Simulation summary

| compound | symmetry | theory | v_t (polycrystal) [km/s] | Debye temperature derived from elastic moduli [K] |
|---|---|---|---|---|
| BAl3P3As | P3m1 | PBEsol+D3(BJ) | 3.961 | 498.4 |
| CrFeB4 | P6/mmm | PBEsol | 5.144 | 878.2 |
| BaMgZnGa2 | C2 | MACE-MPA-0 (machine-learned potential) | 2.126 | 241.8 |
| GdCoGe3 | I4mm | PBEsol | 2.572 | 330.4 |